Calculations on CsAcS2 (space group P6_3/mmc, No. 194) with GGA-PBEsol yield an atomic volume of 33.7 Å³/atom.